Calculated properties

Formula	System	Method	Remark	Shortest bond from adsorbate C to surface Mo [Å]	Shortest bond from adsorbate O to surface Mo [Å]	Largest change in C-O bond length on adsorption [Å]	Largest change in Ru-C bond length on adsorption [Å]	Largest change in C-C bond length on adsorption [Å]
tricarbonyl(1,3-cyclohexadiene)ruthenium adsorbed on Mo(110), with half a layer of O in threefold hollows (2×1)	adsorbed without dissociation, 0.89/nm²	r²SCAN+rVV10	at best metastable, as a reacted form is lower in r2SCAN+rVV10	2.24	2.16	0.173	0.106	-0.030